| Compound | Symmetry | System | Theory | Remark | Result | lab value |
|---|---|---|---|---|---|---|
| Nb₅Tl₂Te₂ | P4/nmm | - | GGA-PBEsol | - | magnetic moment per atom 0.00 μB/atom | - |
| LiIr₂O₄ | P2/m | - | r²SCAN | the magnetic order is undecided | magnetic moment per atom 0.00 μB/atom | - |
| GeN | P63/mmc | - | r2SCAN+rVV10 | - | incompressibility 93 GPa | - |
| Zn₂Al₂Te₅ | P2₁ | point defect Sb_Te | the study of a defect (r2SCAN, along one configuration coordinate) | - | FWHM of the defect emission band at 300 K 0.32 eV; HR factor of the defect 15.3 | - |
| NaTi₅O₄ | R3̄m | - | r2SCAN+rVV10 | - | magnetic moment per atom 0.00 μB/atom | - |
| KSn₂Ge₃ | Cmcm | - | r²SCAN | - | modulus of elasticity in shear 22 GPa; Young's modulus of elasticity 55 GPa | - |
| In₂AlSb₃ (116) | I4̄m2 | - | r2SCAN+rVV10 | - | surface energy 0.61 J/m² | - |
| Y₅Au₂Bi | I4/mcm | - | r2SCAN+rVV10 | - | volumetric mass density 8.12 g cm⁻³; energy relative to the most stable decomposition products 2 meV/atom; atomisation energy per atom 4.79 eV atom⁻¹; DOS at EF 0.85 per eV per atom | - |
| CuMg₆Ni₁₁O₁₈ | P1 | - | r2SCAN+U | - | E_form -1.81 eV atom⁻¹ | - |
| GeSi | P21 | - | r²SCAN | - | E_form 0.01 eV atom⁻¹ | - |
| ordered Hg₀.₄Cd₀.₆Te₀.₂S₀.₈ | I4̄m2 | - | a fit to the RPA's screening (on r2SCAN's bands) | - | screening parameter μ 1.18 Å⁻¹ | - |
| HfFeSi | Pnma | double counting: fixed, kelvin: 600 | r2SCAN+DMFT at 600 K with a fixed double counting | - | DMFT magnetic-ion character of the band-edge states (lesser of the two edge values, 0 if there is no gap or a broad band defines it) 0.00 % | - |
| Ba₂Nb₄O₇ | P4/mmm | - | r²SCAN | - | incompressibility 163 GPa | - |
| Au₂Al₃O₆ | P6̄2m | - | r²SCAN | - | magnetic moment per atom 0.02 μB/atom | - |
| Cu₇CoW₈O₃₂ | P1 | - | r²SCAN | - | E_form -1.81 eV atom⁻¹ | - |
| InTaSe₂ (0001) | P6̄m2 | - | r²SCAN | - | r2SCAN energy change on adsorption of CO₂ without dissociation -0.06 eV | - |
| TmNi₂Ge₂ | I4/mmm | - | r²SCAN | - | cell volume per atom 15.5 Å3/atom | - |
| CrW₂O₉ | P1̄ | - | r2SCAN+rVV10 | - | incompressibility 44 GPa | - |
| Na₁₇Li₃H₂(CH₃)₂(CN₂)₈ | P1 | - | HSE | - | calculated bandgap energy 4.95 eV | - |
| HfB₁₂ | Fm3̄m | - | r²SCAN | - | volumetric mass density 5.11 g cm⁻³; energy relative to the most stable decomposition products 52 meV/atom; atomisation energy per atom 6.40 eV atom⁻¹; DOS at EF 0.10 per eV per atom | - |
| Mg₆TiO₈ (203̄) | C2/m | - | r²SCAN | - | surface energy 1.34 J/m² | - |
| Rb₂Nb₂₅Sb₆Te₄I₂ | P4̄m2 | - | r2SCAN+rVV10 | - | magnetic moment per atom 0.00 μB/atom | - |
| OsSbS | Fdd2 | - | r2SCAN+rVV10 | - | volumetric mass density 10.27 g cm⁻³; energy relative to the most stable decomposition products 30 meV/atom; atomisation energy per atom 5.14 eV atom⁻¹ | OsSbS (arsenopyrite type, P21/c): density 10.35 g/cm³ (298 K, X-ray density) |
| Ti₂SnO₅ | Cmcm | - | r²SCAN | - | volumetric mass density 3.60 g cm⁻³; energy relative to the most stable decomposition products 184 meV/atom; atomisation energy per atom 6.02 eV atom⁻¹ | - |
| RhPt₅ (101̄4) | P3̄m1 | - | r²SCAN | - | surface energy 1.78 J/m² | - |
| CuMg₉O₁₀ | C2/m | - | r2SCAN+U | - | E_form -2.80 eV atom⁻¹ | - |
| CdIr2S4 | Fd-3m | interstitial H | r2SCAN, against HSE06's band edges | - | donor ionization energy ΔED from the conduction band edge 0.96 eV; acceptor ionization energy 1.31 eV; min(ET − EV, EC − ET) for the deepest defect level 0.96 eV | - |
| YWB₄ | Pbam | - | r2SCAN+rVV10 | - | cell volume per atom 10.6 Å3/atom | - |
| Ga2SiS2 | P-3m1 | - | r2SCAN+D4 | - | E_form -0.60 eV atom⁻¹ | - |
| SrY₂Si₃O₁₀ (010) | P1̄ | - | r²SCAN | - | surface energy 0.79 J/m² | - |
| K₂Ba₂Te₃ | P4/nmm | - | r2SCAN+rVV10 | - | cell volume per atom 41.5 Å3/atom | - |
| BaTa2O6 | P4/mmm | - | r²SCAN | - | cell volume per atom 14.1 Å3/atom | - |